DFT results

r2SCAN gives NbCo2Al [P4/mmm] a density of states within about 0.2 eV of the Fermi level of 0.648 states/eV per atom, a mean Fermi velocity of 4.268 10⁵ m/s, a shear modulus (Hill average) of 102.4 GPa, a Young's modulus (Hill average) of 264.2 GPa, an elastic constant C11 of 333.5 GPa and an elastic constant C12 of 140.0 GPa.